Simulation summary

1. Zn at the Σ13 (510)[001] symmetric tilt grain boundary in fcc Cu, substituting for Cu, 1.02 solute atoms per nm²: r2SCAN minimum Zn–Cu separation 2.58 angstrom, QTAIM (Bader) atomic charge of the Zn solute 0.33 e, change in grain boundary normal expansion with respect to the clean boundary 0.02 angstrom